compound & case & method & remark & intensity-weighted average harmonic wavenumber [cm⁻¹] \\
\hline
α-cristobalite SiO2(101) with 4.9 single silanols per nm² & band of the bend of OH bonded to Si (mixed with the Si-O stretch of OH bonded to Si; motion of the slab's own bonds; 4 modes per cell) at the reacting site after the step O-H* + SiMe3Cl → O-SiMe2Cl* + CH4, 1.6 nm² cell & r²SCAN+rVV10 & such values missed their lab check in r2SCAN+rVV10; the product may have lower forms & 888 \\